DFT results

La$_2$SnTe$_5$ [No. 55]
functional: r²SCAN+rVV10
bulk modulus: 56 GPa

F$_5$RaYb [No. 15]
functional: r²SCAN
net magnetic moment: 0.14 μB/atom

Al$_2$Co$_3$Mo [No. 123]
functional: r²SCAN
absorption of a small sphere in water (400 to 700 nm): 12 μm²/μm³
absorption of a small sphere in water (700 to 1350 nm): 4.8 μm²/μm³

Ti2Mo [I4/mmm]
functional: r²SCAN
magnetisation: 0.21 T
spin polarisation at Fermi level: 8 %

ScZn4Ga [P6/mmm]
functional: r²SCAN
states at the Fermi level: 0.34 per eV per atom

BrCl$_2$IMn$_2$ [No. 160]
functional: HSE
sizes of the largest moments within atomic spheres (Mn): 4.54 μB

VSbSe3 [Pnma]
functional: r²SCAN+rVV10
mean Bader basin volume (V): 10.7 Å³
mean Bader basin volume (Sb): 24.4 Å³
mean Bader basin volume (Se): 27.9 Å³

Au$_4$La$_3$Si$_2$ [No. 12]
functional: r²SCAN
electrons per atom (filled shells, Si 3p): 3.2
band centre from the Fermi level (filled shells, Si 3p): -2.48 eV

Li2InAlTe4 [I-4]
functional: r²SCAN+rVV10
electrons per atom (filled shells, Te 5p): 4.6
band centre from the valence band top (filled shells, Te 5p): -1.63 eV

SrPt5Al2 [Immm]
functional: r²SCAN
volume: 17.6 Å³/atom

Ce$_2$K$_2$S$_5$ [No. 64]
functional: r²SCAN+rVV10
distance to the next valence band: 0.00 eV

ZrNbNi2Ge4 [P4mm]
functional: r²SCAN
elastic constant (C11): 252 GPa
elastic constant (C12): 101 GPa
elastic constant (C13): 102 GPa
elastic constant (C33): 213 GPa
elastic constant (C44): 112 GPa
elastic constant (C66): 119 GPa

CrMo$_2$W [No. 216]
functional: r²SCAN
nearest neighbours (Mo–Mo): 2.67 Å
nearest neighbours (W–Cr): 2.67 Å
nearest neighbours (W–Mo): 2.67 Å

NiAl2Cr3S8 [R3m]
functional: r²SCAN
gap slope with pressure: -2.0 meV/GPa
calculated gap slope with log volume: 0.19 eV
calculated least direct gap slope with log volume: 0.89 eV
log moment slope with log volume: 0.56
hydrostatic bulk modulus: 94.5 GPa

Ge$_3$NiSr [No. 107]
functional: r²SCAN
quadrupole coupling size (Ni): 8.23 MHz
highest NQR line (Ni): 4.11 MHz

Mo$_2$Ta$_5$ [No. 12]
functional: r²SCAN
width of hyperbolic range: 0.00 eV
mean interband ε2 from 800 to 2500 nm: 40